Computed values

r2SCAN meta-GGA gives HfSc$_3$Li$_3$Se$_8$ [R$\bar{3}$m] a distance to the next valence band of 0.00 eV.